At the r2SCAN+rVV10 level, alpha-P4S5 shows a density of 2.20 g/cm³, an energy above competing phases of 8 meV/atom and a cohesive energy of 3.48 eV/atom. As measured, it has a density of 2.17 g/cm³ (α). According to r2SCAN+rVV10, SnCF8 [P-42m] has a density of 3.00 g/cm³, an energy above competing phases of 51 meV/atom and a cohesive energy of 4.13 eV/atom.